First-principles data

Q: What does r2SCAN+rVV10 give for Ga4Bi3As in P-43m?
A: The magnetic moment is 0.00 Bohr magnetons per atom.

Task: estimate the r2SCAN+rVV10 result for CdGa4As4S in R3m.
Answer: magnetic moment 0.00 Bohr magnetons per atom

Task: estimate the r2SCAN result for SrAs2O6 in P-31m.
Answer: magnetic moment 0.00 Bohr magnetons per atom

Q: What does r2SCAN+rVV10 give for MgGa2SnN4 in I-42m?
A: The magnetic moment is 0.00 Bohr magnetons per atom.